Crystal & Symmetry & System & Theory & Remark & Result \\
\hline
Sr4RhAg & C2/c & (110) surface, 14.3 Å film & r²SCAN & - & electron work function 2.76 eV \\
HgGeSe & Pmn2_1 & (110) facet, film thickness 9.9 Å & r²SCAN & - & ionization energy 4.79 eV \\
AlLuMgO4 & R3m & - & HISS & - & theoretical lowest direct band-gap energy E_dir 6.676 eV; direction-averaged hole mass m_h (harmonic mean) 1.805 m_0 \\
La4Ba & I4/mmm & (101) facet, film thickness 7.3 Å & r²SCAN & - & ⟨d_NN⟩ 3.550 Å; slab thickness between the outermost nuclei 6.332 Å; separation of the closest pair of atoms 3.448 Å \\
rhombohedral FeBiO3 & R3c & vanadium-for-Bi substitution, substituted fraction x = 1/8 & r²SCAN & - & lattice constant a 5.520 Å; length of lattice vector c 13.81 Å; average bond length at the dopant site (6 nearest neighbors) 2.111 Å; ΔV/V (per-atom volumes) -2.423 % \\
NaLiY2F8 & Cmcm & neutral F vacancy (next to 2 Y), 24-atom cell, from the pure elements & HSE & - & formation energy 6.76 eV \\
Hf2PSeS & P1 & - & rev-vdW-DF2 & - & N(E) within ~0.4 eV of E_F 0.285 states/eV per atom; mixing enthalpy with respect to R-3m Hf2PSe2 and R-3m Hf2PS2 1.016 meV per atom \\
ZnGeO3 ilmenite & - & (10-11) facet, film thickness 16.5 Å & GGA-PBEsol & - & ionization energy 7.08 eV \\
NiPdK2H6 & P-3m1 & - & HSE & doubtful & theoretical bandgap 0.27 eV \\
alpha-Pt3Nb & - & (100) facet, film thickness 6.8 Å & r²SCAN+SOC & - & theoretical bandgap 0.00 eV \\
Ni3Mo4 & Cmmm & Cr-for-Mo substitution (15-fold site), substituted fraction x = 1/16 & r²SCAN & - & lattice constant a 4.729 Å; b 8.195 Å; length of lattice vector c 4.794 Å; average bond length at the dopant site (15 nearest neighbors) 2.827 Å; ΔV/V (per-atom volumes) 0.034 % \\
Co4Ca2Ge3P & P4mm & - & r²SCAN+rVV10 & doubtful: it includes the strain energy of another functional's geometry & E_f -0.54 eV per atom \\
BiRhMg2O6 & R3 & neutral vacancy on the Mg sublattice (site 2 of 2), relative to the pure elements, supercell of 40 atoms & r²SCAN+SOC & doubtful: it includes the strain energy of another functional's geometry & formation energy 7.16 eV \\
SnPtSc & P6_3mc & - & GGA-PBEsol & - & incompressibility 110 GPa \\
ScOF & Pnma & P-for-O substitution, substituted fraction x = 1/16 & r²SCAN0 & - & theoretical energy gap between occupied and unoccupied states 2.887 eV; total spin moment m_s of the cell 1 μB; largest on-site spin moment 0.504 μB \\
Ga2PtMgSr & Imm2 & (100) facet, film thickness 8.7 Å & r²SCAN & - & γ_surf 1.00 J/m² \\